With rVV10, we obtain for Sb4Te2S (R-3m) an isotropic shear modulus μ (Hill approximation) of 18.92 GPa, a VRH Young's modulus of 48.23 GPa, a C11 of 75.83 GPa, a C12 of 25.17 GPa, a C13 of 26.13 GPa and a C33 of 36.22 GPa. Calculations on C6H5NTe3 (P2_1/m) (external pressure of 1 GPa) with rev-vdW-DF2 (remark: doubtful) yield a near-Fermi-level density of states (DOS, window half-width ≈ 0.4 eV) of 0.145 states/eV per atom. Calculations on CaCr7O12 (Im-3) with PBEsol yield a near-Fermi-level density of states (DOS, window half-width ≈ 0.4 eV) of 0.481 states/eV per atom, an electron spin polarization in an energy window around EF of 99.83 % and a maximum atom-resolved spin moment of 3.018 μB. With PBEsol, we obtain for NaNdO2 (R-3m) (external pressure of 3 GPa) a near-Fermi-level density of states (DOS, window half-width ≈ 0.2 eV) of 1.065 states/eV per atom, a mean Fermi speed of 0.715 10⁵ m/s, an electron spin polarization in an energy window around EF of 100 % and a maximum atom-resolved spin moment of 2.834 μB. With HISS+SOC, we obtain for SrCuSi (P6_3/mmc) a near-Fermi-level density of states (DOS, window half-width ≈ 0.2 eV) of 0.370 states/eV per atom. With r2SCAN, we obtain for CaPbAg4Ge2S8 (P222) a volume of 22.2 A^3/atom. With HSE06, we obtain for AuSn (P2_1/m) a calculated VBM–CBM gap of 0.00 eV. When AuSn (B8_1, P63/mmc) is measured, the band gap is 0 eV (a metal, no gap). Calculations on Ca3Zn2As4 (C2/m) with HSE06 yield a calculated VBM–CBM gap of 0.00 eV. Calculations on AlGa3Te3Se (Cm) (-1% biaxial strain in the (001) plane) with SOGGA11 yield a calculated VBM–CBM gap of 0.96 eV. Calculations on TiAg (P4/mmm) with rev-vdW-DF2 yield a C13 of 96.86 GPa, a C33 of 179.4 GPa, a C44 of 69.33 GPa, a νH of 0.359, an aggregate compressional wave velocity VP of 4.664 km/s and a S-wave velocity of the polycrystalline material of 2.187 km/s. With r2SCAN, we obtain for Ba3SrGe2O6 (P-3m1) (-1% biaxial strain in the (10-10) plane) a reciprocal of the direction-averaged inverse hole effective mass of 1.100 m₀, an E_strained − E_unstrained of 1.166 meV/atom and an average of the two in-plane principal stresses (tension taken as positive) of -0.989 GPa. With PBEsol, we obtain for VMn2 (Fd-3m) a near-Fermi-level density of states (DOS, window half-width ≈ 0.2 eV) of 1.752 states/eV per atom. With HSE06, we obtain for Rb3KCa2Pb2 (Pm) (+1.5% biaxial strain in the (100) plane, other dimensions held) a calculated VBM–CBM gap of 0.00 eV. Calculations on Au2LiSb (P4/mmm) with PET-MAD-S 1.6 (machine-learned potential) (remark: without LO-TO splitting) yield a top zone-centre optical mode of 380 cm^-1. With BLYP, we obtain for Cd3Se2Te (P3m1) (remark: doubtful: the gap is so narrow that the bands may be crossed or inverted) a calculated minimum direct band gap of 0.040 eV. With r2SCAN, we obtain for Sc2S2Se (Immm) ([001]–[100] shear strain: +4.5%) a CBM effective mass of 0.49 m₀. With PBEsol, we obtain for YGe2 (Cmcm) a near-Fermi-level density of states (DOS, window half-width ≈ 0.2 eV) of 0.417 states/eV per atom. With r²SCAN+rVV10, we obtain for W2Pt2S3Se5 (Pm) a near-Fermi-level density of states (DOS, window half-width ≈ 0.4 eV) of 0.196 states/eV per atom. Calculations on SrCd3Ga2 (P6/mmm) (lattice parameters set to SrAg3Ga2 values) with rMS-RPBEl yield a near-Fermi-level density of states (DOS, window half-width ≈ 0.2 eV) of 0.281 states/eV per atom. With PET-OMat-S (machine-learned potential), we obtain for SrCaFe2O4 (I4/mmm) a volume of 13.6 A^3/atom. With SevenNet-l3i5 (machine-learned potential), we obtain for FeRu3 (I4/mmm) (remark: not the ground state) an incompressibility of 274 GPa. With r2SCAN, we obtain for HfCrIr6 (P4/mmm) (lattice parameters set to HfCrPt6 values) a net spin moment of 0.12 μB/atom. With r2SCAN, we obtain for Lu4AuCu2Ga (R-3m) a volume of 20.2 A^3/atom. With PET-OMAD-S (machine-learned potential), we obtain for Ca4HfPtO8 (P2/m) ((010)-plane biaxial strain: -1.5%) a volume of 12.3 A^3/atom. With PBEsol+SOC, we obtain for Fe2Al3 (P-3m1) (remark: not the ground state) a net spin moment of 0.65 μB/atom. Calculations on Ba2MgSe2F2 (P-4m2) with r2SCAN yield a volume of 24.6 A^3/atom. Calculations on CoPtNi6Si8 (Pm) ((001)-plane biaxial strain: -2%) with r2SCAN yield a lattice parameter along the a axis of 5.561 angstrom, a b of 3.300 angstrom, a lattice constant c of 10.50 angstrom, a density of 7.162 g/cm³, an average nearest-neighbour interatomic distance of 2.267 angstrom and a shortest Ni nearest-neighbour distance of 2.247 angstrom. With HSE06, we obtain for epsilon-bismuth oxide a calculated minimum direct band gap of 3.282 eV. In the lab, Bi2O3 (β, tetragonal, P-421c) shows a band gap of 2.58 eV. Calculations on La2BiAs (P4/mmm) (external pressure of 1 GPa) with PBEsol yield a volume of 31.4 A^3/atom. With MACE-MPA-0 (machine-learned potential), we obtain for Ni8N (Fm-3m) (+1.5% uniaxial strain along [001], other dimensions held) an E_strained − E_unstrained of 2.106 meV/atom and an applied uniaxial stress (σ > 0 for tension) of 4.247 GPa. Calculations on SnSi8C (R3m) (-2.4% uniaxial strain along [11-20]) with LDA yield a near-Fermi-level density of states (DOS, window half-width ≈ 0.2 eV) of 0.119 states/eV per atom. With HSE06, we obtain for CoNi2Ge (P4/mmm) (remark: doubtful: it includes the strain energy of another functional's geometry) an E_f of -0.16 eV per atom.